Crystal, Symmetry, Case, Functional, Remark, Result
yttrium gallium selenide (YGaSe2), R-3m, -, PBEsol, -, min. optical phonon freq. at Γ (imag. as negative) 72.17 cm⁻¹
RbBiSTe, R3m, -, r2SCAN, -, "min. optical phonon freq. at Γ (imag. as negative) 47.27 cm⁻¹; directionally averaged lattice thermal conductivity κ_L at 300 K 1.057 W/(m·K); κ_L (⊥ c, 300 K) 1.180 W/(m·K); c-axis phonon thermal conductivity κ_ph at T = 300 K 0.811 W/(m·K); average lattice thermal conductivity of the isotopically pure crystal at 300 K 1.059 W/(m·K)"
hexagonal FeInO3, P6_3/mmc, -, PBEsol, not the ground state; doubtful, min. optical phonon freq. at Γ (imag. as negative) 82.05 cm⁻¹
AlGa5P4Sb2, Pmm2, +0.75% biaxial strain parallel to (001), PBEsol, -, min. optical phonon freq. at Γ (imag. as negative) 49.50 cm⁻¹
Mg2CdZnTe4, Cm, -1.5% uniaxial strain along [010], PBEsol, -, min. optical phonon freq. at Γ (imag. as negative) 32.03 cm⁻¹; mean high-frequency relative permittivity 7.012; directionally averaged long-wavelength refractive index 2.648
cesium magnesium lead selenide (Cs2MgPbSe4), I-42m, -, r2SCAN, -, min. optical phonon freq. at Γ (imag. as negative) 45.47 cm⁻¹
Au-Bi compound AuBi, Cmcm, -, BEEF-vdW, -, min. optical phonon freq. at Γ (imag. as negative) 38.31 cm⁻¹
Co-Ni compound Co3Ni, Pm-3m, external pressure of 6 GPa, LDA, -, min. optical phonon freq. at Γ (imag. as negative) 204.3 cm⁻¹
calcium cadmium oxide (Ca2CdO3), P-3m1, -, r²SCAN+D4, -, min. optical phonon freq. at Γ (imag. as negative) 111.7 cm⁻¹; mean high-frequency relative permittivity 3.988; directionally averaged long-wavelength refractive index 1.997; Δn (n_e − n_o) -0.033
InGaO3, Cmc21, +1.5% uniaxial strain along [100], MACE-MPA-0+D3(BJ) (machine-learned potential), -, min. optical phonon freq. at Γ (imag. as negative) 71.62 cm⁻¹
TaSTe, F-43m, -, PET-OMAD-S (machine-learned potential), -, min. optical phonon freq. at Γ (imag. as negative) 59.04 cm⁻¹
HRhS2, Pmn2_1, +1% biaxial strain parallel to (010), BEEF-vdW, -, min. optical phonon freq. at Γ (imag. as negative) 82.26 cm⁻¹
ordered Sr0.5Ca0.5O, I4_1/amd, under uniaxial strain of +3% in the [110] direction, r²SCAN+D3(BJ)-ATM, -, min. optical phonon freq. at Γ (imag. as negative) 135.8 cm⁻¹; mean high-frequency relative permittivity 3.525; directionally averaged long-wavelength refractive index 1.878
LuCuO2, P63/mmc, -, r²SCAN+D3(BJ)-ATM, -, min. optical phonon freq. at Γ (imag. as negative) 28.29 cm⁻¹; mean high-frequency relative permittivity 4.814; directionally averaged long-wavelength refractive index 2.194; Δn (n_e − n_o) -0.178
Ti-Nb compound TiNb, Fd-3m, -, BEEF-vdW, -, min. optical phonon freq. at Γ (imag. as negative) 106.0 cm⁻¹
ordered Mg0.5Cd0.5S0.5Se0.5, P3m1, external pressure of 6 GPa, PBEsol, -, "min. optical phonon freq. at Γ (imag. as negative) 30.90 cm⁻¹; directionally averaged lattice thermal conductivity κ_L at 300 K 2.660 W/(m·K); κ_L (⊥ c, 300 K) 2.789 W/(m·K); c-axis phonon thermal conductivity κ_ph at T = 300 K 2.401 W/(m·K); average lattice thermal conductivity of the isotopically pure crystal at 300 K 2.684 W/(m·K)"
yttrium indium sulfide (Y2InS), R-3m, -, HSE06, -, min. optical phonon freq. at Γ (imag. as negative) 98.76 cm⁻¹
Mo-Fe-Al compound MoFe2Al, Fm-3m, -, PBEsol, not the ground state, min. optical phonon freq. at Γ (imag. as negative) 202.7 cm⁻¹
CaCdHgF6, Imm2, on the lattice of SrCaHgF6, r2SCAN, -, min. optical phonon freq. at Γ (imag. as negative) 54.30 cm⁻¹; mean high-frequency relative permittivity 2.687; directionally averaged long-wavelength refractive index 1.639
ZnPb3SeTe3, Cm, -, MACE-MPA-0 (machine-learned potential), -, min. optical phonon freq. at Γ (imag. as negative) 26.03 cm⁻¹
copper nickel oxide (CuNiO2), C2/m, -, PET-OMat-S (machine-learned potential), -, min. optical phonon freq. at Γ (imag. as negative) 143.2 cm⁻¹
ordered In0.5Al0.5P0.25Sb0.25As0.5, Pm, -, r2SCAN, -, min. optical phonon freq. at Γ (imag. as negative) 57.83 cm⁻¹
SnGeO2, P4mm, -4.5% biaxial strain in the (001) plane, rVV10, doubtful, min. optical phonon freq. at Γ (imag. as negative) 118.5 cm⁻¹
ordered Sc0.5In0.25Al0.25N, P4mm, -, PET-OMAD-S+D3(BJ) (machine-learned potential), -, min. optical phonon freq. at Γ (imag. as negative) -43.84 cm⁻¹